Crystal	Case	Method	Remark	Core-level O 1s binding-energy shift (relative to its element's mean in the defect-free film) [eV]
a-InGaZnO4	O atom (neighbours Ga at 1.91 Å (which has 4 O), Ga at 1.94 Å (4 O), In at 2.20 Å (5 O), Zn at 2.24 Å (4 O); 3.59 Å from the defect) at an O vacancy (charge 0; the missing O was bonded to 1 In, 1 Ga and 2 Zn; nearest metals Ga at 1.7 Å, Zn at 1.8 Å, Zn at 2.3 Å, In at 2.4 Å and Zn at 3.2 Å)	r²SCAN ΔSCF	not checked against measurements; a learned potential made the glass	0.88